Calculated properties

## triclinic Ge3 Hf2 N8 Zr1 (space group P1, triclinic), lattice parameters set to Hf2ZrSi3N8 values
HSE06@PBE results
calculated band gap: 3.55 eV

## Sb2 Te3, sheet, biaxially strained in plane by +3%
MACE-MPA-0+D3(BJ) (machine-learned potential) results
total energy per atom referenced to zero strain: 11.10 meV per atom
average in-plane stress (tensile positive): 1.788 N/m

## tetragonal Al1 La2 O6 Ru1 (space group P4/mmm, tetragonal), 9 GPa
DFT-PBEsol results
ΔV/V0: -3.843 %

## orthorhombic Al3 Ga1 Sb4 (space group Amm2, orthorhombic)
PET-OMat-S (machine-learned potential) results
formation energy from the elements: -0.14 eV atom⁻¹